Simulation summary

FeNiZn2 (P4/mmm)
functional: PET-OMat-S (machine-learned potential)
remark: without LO-TO splitting
highest zone-center phonon: 255 cm-1

MgFe4Rh5 (P4/mmm)
functional: MACE-MPA-0 (machine-learned potential)
remark: without LO-TO splitting
highest zone-center phonon: 296 cm-1

TaSnSe₂ (P6₃/mmc, no. 194)
functional: PET-OMat-S (machine-learned potential)
remark: without LO-TO splitting
highest zone-center phonon: 273 cm-1

MgSn₃O₄ (C2/m, no. 12)
functional: rVV10
remark: without LO-TO splitting
highest zone-center phonon: 543 cm-1

Pd₄Au₃Sn (I4/mmm, no. 139)
functional: DFT-PBEsol
remark: without LO-TO splitting
highest zone-center phonon: 194 cm-1

Pd3Ag8 (C2/m)
functional: PET-OMat-S (machine-learned potential)
remark: without LO-TO splitting
highest zone-center phonon: 170 cm-1

Ca₄Zn₃In (I4/mmm, no. 139)
functional: DFT-PBEsol
remark: without LO-TO splitting
highest zone-center phonon: 194 cm-1

TiRu2Pt2Al3 (P4mm)
functional: PET-OMat-S (machine-learned potential)
remark: without LO-TO splitting
highest zone-center phonon: 406 cm-1

Nb5Mo4 (I4/mmm)
functional: SevenNet-l3i5 (machine-learned potential)
remark: without LO-TO splitting
highest zone-center phonon: 203 cm-1

BaYZn₂Ge₂ (P-3m1, no. 164)
functional: DFT-PBEsol
remark: without LO-TO splitting
highest zone-center phonon: 242 cm-1

SrCuGaN (P4/nmm, no. 129)
functional: PET-OMat-S (machine-learned potential)
remark: without LO-TO splitting
highest zone-center phonon: 691 cm-1

ZnTa₂O₆ (Imm2, no. 44)
functional: DFT-PBEsol
remark: without LO-TO splitting
highest zone-center phonon: 920 cm-1

TiMoVO₆ (P4₂nm, no. 102)
functional: MACE-MPA-0 (machine-learned potential)
remark: doubtful: it relaxed to a cell whose proportions differ from the given one's by over 8%; without LO-TO splitting
highest zone-center phonon: 673 cm-1

ZrPd₅Ag₂ (I4/mmm, no. 139)
functional: DFT-PBEsol
remark: without LO-TO splitting
highest zone-center phonon: 211 cm-1

CaSn2Bi2 (Cmcm)
functional: DFT-PBEsol
remark: without LO-TO splitting
highest zone-center phonon: 157 cm-1

SrAuP (Immm, no. 71)
functional: DFT-PBEsol
remark: without LO-TO splitting
highest zone-center phonon: 348 cm-1

Ti₂NbVO₈ (Imm2, no. 44)
functional: DFT-PBEsol
remark: without LO-TO splitting
highest zone-center phonon: 723 cm-1

Sc2Co2Si (C2/c)
functional: MACE-MPA-0 (machine-learned potential)
remark: without LO-TO splitting
highest zone-center phonon: 339 cm-1

Cu₂Ge₃O₈ (C2/m, no. 12)
functional: MACE-MPA-0 (machine-learned potential)
remark: not the ground state; without LO-TO splitting
highest zone-center phonon: 646 cm-1

HfTiCu (I4mm, no. 107)
functional: PET-OMat-S (machine-learned potential)
remark: without LO-TO splitting
highest zone-center phonon: 241 cm-1

Ba₂AgAuAs₂ (P-6m2, no. 187)
functional: PET-OMat-S (machine-learned potential)
remark: without LO-TO splitting
highest zone-center phonon: 149 cm-1

Sr₂SnS₃ (C2/c, no. 15)
functional: PET-MAD-S 1.6 (machine-learned potential)
remark: without LO-TO splitting
highest zone-center phonon: 232 cm-1

InGa₄PSb₄ (R3m, no. 160)
functional: DFT-PBEsol
remark: without LO-TO splitting
highest zone-center phonon: 308 cm-1

In2GaAlTe4 (I-42m)
functional: DFT-PBEsol
remark: without LO-TO splitting
highest zone-center phonon: 303 cm-1

Pt₂NiAg (R-3m, no. 166)
functional: EAM (force field)
remark: without LO-TO splitting
highest zone-center phonon: 254 cm-1

SnGeBi₄Te₈ (P2/m, no. 10)
functional: rVV10
remark: without LO-TO splitting
highest zone-center phonon: 135 cm-1

Cu₂ZnSiO₄ (C2/m, no. 12)
functional: SevenNet-0+D3(BJ) (machine-learned potential)
remark: without LO-TO splitting
highest zone-center phonon: 774 cm-1

MgTiAuAg (F-43m, no. 216)
functional: EAM (force field)
remark: without LO-TO splitting
highest zone-center phonon: 287 cm-1

BaLa₄ (I4/mmm, no. 139)
functional: PET-OMat-S (machine-learned potential)
remark: without LO-TO splitting
highest zone-center phonon: 92 cm-1

GaAl₂P₂Sb (Cm, no. 8)
functional: MACE-MPA-0 (machine-learned potential)
remark: without LO-TO splitting
highest zone-center phonon: 414 cm-1

HfTe₅ (Cm, no. 8)
functional: rVV10
remark: without LO-TO splitting
highest zone-center phonon: 169 cm-1

La₃IrPt₂ (C2/m, no. 12)
functional: DFT-PBEsol
remark: without LO-TO splitting
highest zone-center phonon: 156 cm-1